crystal	symmetry	system	functional	remark	calculated bandgap [eV]	experiment
NiCoRu<sub>2</sub>	Pmmm	-	BEEF-vdW	-	0.00	-
ordered Hg<sub>0.5</sub>Zn<sub>0.5</sub>Se<sub>0.25</sub>Te<sub>0.75</sub>(11-20) surface	P3m1	10.9 Å thick layer	DFT-r2SCAN	-	1.12	-
ordered PbS<sub>0.25</sub>Se<sub>0.75</sub>(100) surface	P2<sub>1</sub>/m	8.6 Å thick layer	DFT-HSE06	-	1.70	-
ScZnIn2	Cmcm	-	DFT-r2SCAN	-	0.00	-
AlZnZr<sub>2</sub>(100) surface	I4/mmm	10.7 Å thick layer	DFT-r2SCAN	-	0.00	-
MgPtNiAl	F-43m	(110) surface, 4.3 Å film	DFT-HSE06	-	0.00	-
NaLiTe	P4/nmm	(100) surface, 13.4 Å film	GW (G₀W₀@r2SCAN)	-	3.87	-
ordered In<sub>0.25</sub>Al<sub>0.75</sub>As<sub>0.5</sub>Sb<sub>0.5</sub>	P3m1	-	HSE03	-	0.27	-
Sn<sub>3</sub>Te<sub>2</sub>S<sub>2</sub>	P-1	-	DFT-r2SCAN	-	0.00	-
VMo4GeSi2	I4/mcm	-	DFT-HSE06	-	0.00	-
Ag<sub>4</sub>Au<sub>3</sub>(010) surface	Immm	10.2 Å thick layer	DFT-HSE06	-	0.00	-
InAuTe<sub>2</sub>	Pccm	-	r2SCAN+D3(BJ)	-	0.71	-
SnNbTaO<sub>6</sub>	C2	-	DFT-HSE06	-	2.83	-
TiCoAl	I4mm	(100) surface, 5.6 Å film	DFT-r2SCAN	-	0.00	-
Na<sub>3</sub>Ba<sub>3</sub>As<sub>2</sub>Bi	-	(10-10) film, thickness: approx. 7 Å, indexing: ordered cell, substitution: Sr for outermost Ba	DFT (LDA)	doubtful: the gap is so narrow that the bands may be crossed or inverted	0.06	-
Te2Se	R3m	sheet, 2 layers	HSE06+D3(BJ)	-	0.67	-
WIr2In	P4/mmm	(110) surface, 12.1 Å film	DFT-HSE06	-	0.00	-
RhRuTaGe(100) surface	I-4m2	4.0 Å thick layer	BEEF-vdW	-	0.00	-
NbCl3Br	C2/m	-	rev-vdW-DF2	-	0.94	-
CdPbOCl<sub>2</sub>(001) surface	P2<sub>1</sub>/c	8.9 Å thick layer	HSEsol	-	3.61	-
alpha-Sn(311) surface	Fd-3m	H-terminated 5.9 Å slab	r2SCAN+rVV10	-	1.59	bulk Sn (α, Fd-3m): band gap 0.0 eV (300 K)
Sn<sub>3</sub>Pb<sub>5</sub>S<sub>8</sub>	Pmm2	-	revM06	-	1.65	-
Ni<sub>4</sub>Pt<sub>3</sub>	R-3m	-	DFT-PBEsol	-	0.00	-
CdHg2SeTe2	Imm2	-	DFT-r2SCAN	-	0.00	-